Computed values

Formula, System, Theory, Remark, Result
"Si(100)-(2×1), with one F on each dimer atom", "etch step (*Si)2(*SiF)SiF + MeOH(g) → (*Si)2(*SiF)Si(OCH3) + HF(g) (MeOH replacing F), 1.18 nm² cell", HSE06-D3(BJ)//r2SCAN+rVV10 with a CCSD(T) cluster correction, not checked against measurements, pre-reaction adsorption energy (negative = favorable) -0.49 eV; E(separated products) − E(separated reactants) 0.09 eV; ΔE_rxn from isolated reactants to adsorbed products (before desorption) -0.38 eV; E_des of the gaseous product 0.47 eV
"H-covered Ge(110) surface, apart from the reacting sites", "reaction Si2H6(g) → SiH3* + SiH3* (dissociative adsorption) at two bonded surface atoms (bare Ge and bare Ge), 1.36 nm² supercell", HSE06-D3(BJ)//r2SCAN+rVV10 with a CCSD(T) cluster correction, not checked against measurements, "adsorption energy prior to reaction, negative for binding -0.46 eV; reaction energy relative to the separated reactants -2.20 eV"
α-cristobalite SiO2(101) with 4.9 single silanols per nm², "reaction Hf-O-H* + SiCl4 → Hf-O-SiCl3* + HCl (next cycle's ligand exchange; following O-H* + HfCl4 → O-HfCl3* + HCl and then O-HfCl3* + H2O → O-HfCl2(OH)* + HCl and then O-HfCl2(OH)* + H2O → O-HfCl(OH)2* + HCl and then O-HfCl(OH)2* + H2O → O-Hf(OH)3* + HCl; the grafted Hf is bonded to one O and one OH of the surface), 1.63 nm² cell", r2SCAN+rVV10, not checked against measurements, "adsorption energy prior to reaction, negative for binding -0.68 eV; energy of reaction between isolated reactants and isolated products -0.45 eV; E(separated products, best site found) − E(separated reactants) -0.71 eV; energy of reaction from isolated reactants to adsorbed products, before any product desorbs -1.02 eV; energy required to desorb the gaseous product 0.56 eV"
β-Si3N4(10-10) with 4.5 NH2 and 4.5 NH per nm², "reaction NH2* + HCOOH → O2CH* + NH3 (surface group's replacement), 1.32 nm² cell", rev-vdW-DF2//r2SCAN+rVV10, not checked against measurements, "adsorption energy prior to reaction, negative for binding -0.87 eV; energy of reaction between isolated reactants and isolated products -0.48 eV; energy of reaction from isolated reactants to adsorbed products, before any product desorbs -0.86 eV; energy required to desorb the gaseous product 0.38 eV"
"fluorinated (010)-oriented beta-phase Ga2O3, fluorine areal density 11.6×10¹⁴ cm⁻²", "ligand transfer F* + HCOOH → HCOO* + HF, which hands HCOO to a top Ga atom (originally bonded to 3 F and 2 O), 1.37 nm² supercell", RPBE//r2SCAN+rVV10, "not checked against measurements; the surface is metastable, as it has a lower form", "pre-reaction adsorption energy, negative for a bound state -0.64 eV; energy of reaction from the isolated reactants to the adsorbed products, without desorption -0.48 eV; reaction energy from the separated reactants to the separated products, in the surface's lowest form found -0.48 eV"
"NH2/H-terminated AlN(10-10), with one NH2 per surface Al and one H per surface N", "reaction N-H* + SiMe3(NMe2) → N-SiMe3* + HNMe2 (first ligand exchange), 0.93 nm² supercell", RPBE//r2SCAN+rVV10, not checked against measurements, "adsorption energy prior to reaction, negative for binding 0.36 eV; energy of reaction between isolated reactants and isolated products 0.40 eV; energy of reaction from isolated reactants to adsorbed products, before any product desorbs 0.68 eV; energy required to desorb the gaseous product -0.28 eV"
clean mixed-dimer GaP(001)-(2×4) surface, "reaction Ga(CH3)3(g) → Ga(CH3)2* + CH3* (dissociative adsorption; Ga(CH3)2 goes to the P atom and CH3 to the Ga atom) at the two atoms of one dimer (bare Ga and bare P), 2.36 nm² supercell", rev-vdW-DF2//r2SCAN+rVV10, not checked against measurements, "adsorption energy prior to reaction, negative for binding -0.73 eV; reaction energy relative to the separated reactants -1.20 eV"
otherwise H-saturated Si(001)(2×1), "reaction SbH3(g) → SbH2* + H* (dissociative adsorption; SbH2 goes to the Ge atom and H to the Si atom) at the two atoms of one dimer (bare Si and bare Ge), 2.36 nm² supercell", ωB97M-V//r2SCAN+rVV10 with a CCSD(T) cluster correction, not checked against measurements, "adsorption energy prior to reaction, negative for binding -0.85 eV; reaction energy relative to the separated reactants -2.65 eV"
"fluorinated α-Al2O3(0001), with 15.3 F per nm²", "ligand transfer F* + HCl → Cl* + HF, which hands Cl to a top Al atom (originally bonded to 3 O and 3 F), 1.37 nm² cell", HSE06-D3(BJ)//r2SCAN+rVV10, not checked against measurements, "pre-reaction adsorption energy, negative for a bound state -0.17 eV; E_rxn, isolated reactants to isolated products 0.95 eV; energy of reaction from the isolated reactants to the adsorbed products, without desorption 0.84 eV; E_des(product) 0.11 eV"
HfF4(100) slab, "ligand transfer F* + BCl3 → Cl* + BFCl2, which hands Cl to a top Hf atom (originally bonded to 6 F), 1.52 nm² supercell", rev-vdW-DF2//r2SCAN+rVV10, not checked against measurements, "pre-reaction adsorption energy, negative for a bound state -0.37 eV; E_rxn, isolated reactants to isolated products -0.30 eV; energy of reaction from the isolated reactants to the adsorbed products, without desorption -0.34 eV; E_des(product) 0.04 eV"
bare monoclinic HfO2(-111), "etch step HF(g) → F (on 1 Hf) + H (on 1 O) (HF splitting its H-F bond, starting over Hf and O), 1.31 nm² cell", r2SCAN+rVV10, not checked against measurements, "pre-reaction adsorption energy, negative for a bound state -0.40 eV; reaction energy from the separated reactants to the product -2.23 eV"
bare c(4×4)β-reconstructed GaAs(001) surface, "reaction Ga(CH3)3(g) → Ga(CH3)2* + CH3* (dissociative adsorption) at the two atoms of one dimer (bare As and bare As), dimer located midway along its block, lateral cell area 1.28 nm²", rev-vdW-DF2//r2SCAN+rVV10, not checked against measurements, "adsorption energy prior to reaction, negative for binding -0.50 eV; reaction energy relative to the separated reactants -0.85 eV"
"bare tetragonal SrTiO3(001), SrO-ended", "etch step CH3Cl(g) → CH3 (on 1 O and 1 Sr) + Cl (on 2 Sr) (CH3Cl breaking its C-Cl bond), 1.21 nm² cell", RPBE//r2SCAN+rVV10, not checked against measurements, "pre-reaction adsorption energy, negative for a bound state 0.02 eV; reaction energy from the separated reactants to the product -1.41 eV"
GaN (0001) face covered with adsorbed hydrogen, "reaction NH2(g) + H* → NH3(g) (abstraction by a radical) at a surface Ga atom, 75% H coverage of the top-layer atoms, lateral cell area 1.05 nm²", HSE06-D3(BJ)//r2SCAN+rVV10, not checked against measurements, "adsorption energy prior to reaction, negative for binding -1.67 eV; energy of reaction between isolated reactants and isolated products -1.28 eV; energy of reaction from isolated reactants to adsorbed products, before any product desorbs -3.25 eV; energy required to desorb the gaseous product 1.97 eV"
"clean Si0.75Ge0.25(001)-(2×1), coherently strained to the Si lattice constant (−1.0%)", "reaction PH3(g) → PH2* + H* (dissociative adsorption) at the two atoms of one dimer (bare Si and bare Si), 2.36 nm² supercell", r2SCAN+rVV10, not checked against measurements; one random arrangement of the alloy, "adsorption energy prior to reaction, negative for binding -1.40 eV; reaction energy relative to the separated reactants -2.32 eV"